| compound | symmetry | case | theory | remark | result |
|---|---|---|---|---|---|
| LaPt2Zn2 | I4/mmm, #139 | - | r²SCAN | - | formation energy per atom -0.90 eV atom⁻¹ |
| NiGeO3 | R-3, #148 | - | SevenNet-0 (machine-learned potential) | - | K_0 172 GPa |
| zinc-blende aluminum nitride | - | - | vdW-DF-cx | - | electron effective mass m* 0.37 m_e |
| Mn2Co3Ge | P63/mmc, #194 | - | HISS | - | density of states within about 0.4 eV of the Fermi energy 0.241 states/eV per atom; spin polarization ratio near the Fermi energy -8.86 %; highest spin moment of any atom 4.142 μB |
| Li2InBS4 | I-4 | - | r²SCAN | - | average volume per atom 18.8 A^3/atom |
| LiBaCoH6 | F-43m, #216 | - | M05 | - | calculated band gap 4.79 eV |
| CoNi4Al5 | P3m1 | -3.6% biaxial strain in the (0001) plane, other dimensions held | PBEsol | - | mean distance to the closest neighbouring atom 2.393 Å; smallest first-neighbour distance of aluminum 2.378 Å; longest Al bond length in the first coordination shell 2.751 Å |
| Au2InBi | P4/mmm, #123 | uniaxially strained by -2.25% along [100] | WC | doubtful | average Fermi velocity 9.779 10⁵ m/s |